Simulation summary

- thermal atomic layer deposition of CoSi2 on the Co/Si-terminated CoSi2(110) surface with cyclopentadienylcobalt dicarbonyl followed by SiH4 and then H2, doses: 10 Pa for 2 s then 100 Pa for 10 s then 100 Pa for 10 s, with 5 s purges: a mean-field microkinetic model on rev-vdW-DF2 (worse than guessing on published processes) (remark: this model missed its lab check; the precursor already loosens a ligand as it lands; the model has no sink for the precursor's carbon, so any that stays limits growth; self-limited growth, with solid C favoured) net Co deposition per ALD cycle at 400 °C 2.5 atoms/nm², net Si deposition per ALD cycle at 400 °C 5.0 atoms/nm²
- Co grown on Co(0001) by thermal ALD from CoCp(CO)2 and (CH3)3CNH2, doses: 10 Pa for 2 s then 100 Pa for 10 s, with 5 s purges: a mean-field microkinetic model on optB88-vdW//rev-vdW-DF2 (worse than guessing on published processes) (remark: this model missed its lab check; the model has no sink for the precursor's carbon, so any that stays limits growth; saturation is unsure, as dense layers rebuild the surface; no growth of Co, with solid C favoured; that may be false, as this functional puts deposition too far uphill) net Co deposition per ALD cycle at 100 °C 0.00 atoms/nm², net Co deposition per ALD cycle at 200 °C 0.00 atoms/nm², net Co deposition per ALD cycle at 300 °C 0.00 atoms/nm², net Co deposition per ALD cycle at 400 °C 0.00 atoms/nm²